Computed values

Calculations on NaCoNi2O6 (C2/m) with PBEsol (remark: without LO-TO splitting) yield a highest Γ-point phonon frequency of 630 cm^-1.
Calculations on WMnFeAl (F-43m, cubic) with MACE-MPA-0 (machine-learned potential) (remark: without LO-TO splitting) yield a highest Γ-point phonon frequency of 342 cm^-1.
Calculations on Y3ScC2Se2 (P3m1) with PET-MAD-S 1.6 (machine-learned potential) (remark: without LO-TO splitting) yield a highest Γ-point phonon frequency of 543 cm^-1.
With PBEsol, we obtain for Zr3AuC (Cmcm, orthorhombic) (remark: without LO-TO splitting) a highest Γ-point phonon frequency of 558 cm^-1.
With MACE-MPA-0 (machine-learned potential), we obtain for Ca3Ag2Zn (P4/mmm, tetragonal) (remark: without LO-TO splitting) a highest Γ-point phonon frequency of 152 cm^-1.
With MACE-MPA-0 (machine-learned potential), we obtain for Ni6BSn2 (Fm-3m, cubic) (remark: without LO-TO splitting) a highest Γ-point phonon frequency of 557 cm^-1.
With PET-OMAD-S (machine-learned potential), we obtain for V3Ru3Ga2 (R3m) (remark: without LO-TO splitting) a highest Γ-point phonon frequency of 277 cm^-1.
Calculations on TiPdNiGa (F-43m, cubic) with SevenNet-0 (machine-learned potential) (remark: without LO-TO splitting) yield a highest Γ-point phonon frequency of 171 cm^-1.
Calculations on Y2ScAlO6 (P2_1/c, monoclinic) with MACE-MPA-0 (machine-learned potential) (remark: without LO-TO splitting) yield a highest Γ-point phonon frequency of 652 cm^-1.
With SevenNet-0 (machine-learned potential), we obtain for Co5Ag3 (Imm2) (remark: without LO-TO splitting) a highest Γ-point phonon frequency of 223 cm^-1.
With PET-OMat-S (machine-learned potential), we obtain for Sn5HgSe6 (C2/m, monoclinic) (remark: without LO-TO splitting) a highest Γ-point phonon frequency of 131 cm^-1.
With r2SCAN, we obtain for Ti4NiGe3 (I4/mcm) (remark: doubtful; without LO-TO splitting) a highest Γ-point phonon frequency of 333 cm^-1.
With LDA, we obtain for VIrAl2 (Fm-3m, cubic) (remark: without LO-TO splitting) a highest Γ-point phonon frequency of 341 cm^-1.
With PBEsol, we obtain for SrNi2F6 (P-31m, trigonal) (remark: without LO-TO splitting) a highest Γ-point phonon frequency of 456 cm^-1.
Calculations on Y5SnSe4 (I4/m, tetragonal) with PBEsol (remark: without LO-TO splitting) yield a highest Γ-point phonon frequency of 232 cm^-1.
Calculations on SmScGe (I4/mmm, tetragonal) with MACE-MPA-0 (machine-learned potential) (remark: without LO-TO splitting) yield a highest Γ-point phonon frequency of 204 cm^-1.
With EAM (force field), we obtain for CoNi3Cu2 (Pmn2_1, orthorhombic) (remark: without LO-TO splitting) a highest Γ-point phonon frequency of 305 cm^-1.
With PET-MAD-S 1.6 (machine-learned potential), we obtain for Hf2Se3 (P2_1/m, monoclinic) (remark: without LO-TO splitting) a highest Γ-point phonon frequency of 235 cm^-1.
With MACE-MPA-0 (machine-learned potential), we obtain for La3NOS2 (C2/m, monoclinic) (remark: without LO-TO splitting) a highest Γ-point phonon frequency of 504 cm^-1.
Calculations on AgInSn (P2/m) with MACE-MPA-0 (machine-learned potential) (remark: without LO-TO splitting) yield a highest Γ-point phonon frequency of 120 cm^-1.
With PET-OMat-S (machine-learned potential), we obtain for MnCoNi2 (I4/mmm, tetragonal) (remark: without LO-TO splitting) a highest Γ-point phonon frequency of 271 cm^-1.
Calculations on MgSc2Zn (P4/mmm) with PBEsol (remark: without LO-TO splitting) yield a highest Γ-point phonon frequency of 249 cm^-1.
With PET-OMat-S (machine-learned potential), we obtain for CrMoCN (P-3m1, trigonal) (remark: without LO-TO splitting) a highest Γ-point phonon frequency of 756 cm^-1.
With PET-OMat-S (machine-learned potential), we obtain for Pd2NiGe4 (R-3m, rhombohedral) (remark: without LO-TO splitting) a highest Γ-point phonon frequency of 256 cm^-1.
With rVV10, we obtain for CoTeBr (C2/m, monoclinic) (remark: without LO-TO splitting) a highest Γ-point phonon frequency of 251 cm^-1.
Calculations on CdHg3ZnTe5 (Imm2) with PBEsol (remark: without LO-TO splitting) yield a highest Γ-point phonon frequency of 171 cm^-1.
With PET-OMat-S (machine-learned potential), we obtain for Mg2Cu3P (P63/mmc) (remark: without LO-TO splitting) a highest Γ-point phonon frequency of 322 cm^-1.
Calculations on Mn3Co7 (P4/mmm, tetragonal) with MEAM (force field) (remark: not the ground state; without LO-TO splitting) yield a highest Γ-point phonon frequency of 241 cm^-1.
With SevenNet-l3i5 (machine-learned potential), we obtain for InGa2As2Sb (I-4m2, tetragonal) (remark: without LO-TO splitting) a highest Γ-point phonon frequency of 222 cm^-1.
Calculations on LaIrGe (P6_3/mmc, hexagonal) with PBEsol (remark: without LO-TO splitting) yield a highest Γ-point phonon frequency of 237 cm^-1.
Calculations on Ta2Ni3Zn (P63/mmc) with PBEsol (remark: without LO-TO splitting) yield a highest Γ-point phonon frequency of 388 cm^-1.
With PET-OMat-S+D3(BJ) (machine-learned potential), we obtain for Sb2SSe2 (R-3m, rhombohedral) (remark: without LO-TO splitting) a highest Γ-point phonon frequency of 226 cm^-1.